Simulation summary

crystal  space group  theory  remark  formation energy from the elements [eV per atom]
tetragonal RhNiAl₂  P4/mmm, tetragonal  PBEsol  -  -0.87
orthorhombic W₂MoReTe₈  Pmm2, orthorhombic  LAK  doubtful: it includes the strain energy of another functional's geometry  0.02
monoclinic In₈Te₂Se₅S  Pm, monoclinic  PBE+D3(BJ)  -  -0.42
rhombohedral Nb₃VWC₅  R3m, rhombohedral  PBEsol  -  -0.44
monoclinic Ge₂SSe  P2₁/c, monoclinic  PBEsol  doubtful: it includes the strain energy of another functional's geometry  -0.26
Ta3BiN4O4  Cm  r2SCAN  -  -1.54
trigonal ReSnS₂Se₂  P3m1, trigonal  LDA  doubtful: it includes the strain energy of another functional's geometry  -0.15
monoclinic InGa₄Sb₅  Cm, monoclinic  LDA  -  -0.11